Calculated properties

HSE06+D3 gives Ba2FeS4 [Pnma] an average volume per atom of 24.5 Å3/atom. r2SCAN meta-GGA predicts that Bi$_{4}$Ca$_{12}$K$_{3}$Se$_{3}$Br$_{9}$ [Pm$\bar{3}$n] has an average volume per atom of 31.6 Å3/atom.